Computed values

When RbCs₃KF₅ [Cm] is calculated with HSE06, the formation energy per atom is -2.7 eV/atom.
When Mn6GaSn2Si3 [Cmmm] is calculated with LDA, the density of states N(E) averaged over approximately EF ± 0.4 eV is 1.027 states/eV per atom, the electron spin polarization in an energy window around EF is -37.32 % and the maximum atom-resolved spin moment is 1.449 μ_B.